Ba3MgO in Pm-3m | LAK | D(E) averaged from about 0.4 eV below to about 0.4 eV above E_F 0.852 states/eV per atom
BaAuSn3 in I4mm | LDA | D(E) averaged from about 0.4 eV below to about 0.4 eV above E_F 0.285 states/eV per atom
Ta2WMoSe8 in P3m1 | LDA | D(E) averaged from about 0.4 eV below to about 0.4 eV above E_F 0.361 states/eV per atom
PdAg2Ga in Fmmm | r2SCAN | D(E) averaged from about 0.4 eV below to about 0.4 eV above E_F 0.285 states/eV per atom | highest zone-center phonon frequency of the computed cell 215.4 1/cm
Ta2NiIrPt2Zn2 in C222 | HSE06 | D(E) averaged from about 0.4 eV below to about 0.4 eV above E_F 0.385 states/eV per atom | isotropic shear modulus μ (Hill approximation) 72.64 GPa | polycrystalline Young's modulus (Hill) 197.5 GPa | highest zone-center phonon frequency of the computed cell 224.6 1/cm | mixing energy relative to TaIrPtZn and TaNiPtZn in the I-4m2 structure 12.78 meV per atom | Poisson's ratio (Voigt–Reuss–Hill average) 0.360
Ni2SeO in Fmmm | r2SCAN | D(E) averaged from about 0.4 eV below to about 0.4 eV above E_F 0.665 states/eV per atom | highest zone-center phonon frequency of the computed cell 473.8 1/cm
ordered Ta1.5Nb2.5Au in Amm2 | PBEsol | D(E) averaged from about 0.4 eV below to about 0.4 eV above E_F 0.936 states/eV per atom | highest zone-center phonon frequency of the computed cell 222.2 1/cm | mixing energy relative to Ta4Au and Nb4Au in the Fmmm structure -3.841 meV per atom
Co4Ni4AsP3 in I4mm, at 5 GPa | r2SCAN | D(E) averaged from about 0.4 eV below to about 0.4 eV above E_F 0.340 states/eV per atom